{"formula": "amorphous oxide with a metal composition of In:Ga:Zn = 10:1:1", "case": "O atom (bonded to 4 In; 3.84 Å from the defect) at an O vacancy (charge +2; the missing O was bonded to 2 In and 1 Ga; nearest metals In at 2.0 Å, In at 2.2 Å, Ga at 2.3 Å, In at 3.6 Å and Zn at 3.8 Å)", "xc": "r2SCAN meta-GGA", "remark": "not checked against measurements; a learned potential made the glass; includes a lasting rearrangement of the glass; without the cell's charged background, about 0.2 eV higher per unit of positive charge; with the core hole its sign may differ", "initial-state O 1s core-level binding energy shift relative to the O average in the defect-free film [eV]": 0.44, "O 1s binding energy shift in the initial-state approximation, relative to the same atom without the defect [eV]": 0.18}
{"formula": "(Sr, Zr)-codoped w-AlN with Sr on 12.5% and Zr on 12.5% of cation sites", "case": "zero pressure, one Al₃₆Sr₆Zr₆N₄₈ SQS", "xc": "r2SCAN meta-GGA", "remark": "not checked against measurements", "a [Å]": 3.282, "lattice constant c [Å]": 5.177}